Simulation summary

According to DFT-r2SCAN, an Y6C3S2(0 0 1) slab (C2/m, #12) (top layer a half-occupied layer of S, then 3 Y) has a workfunction of 3.9 eV.

At the DFT-r2SCAN level, the (100) surface of Cu3Nb(PO4)4 (Pm) (ending in 2 O over O and Cu) shows a workfunction of 7.8 eV.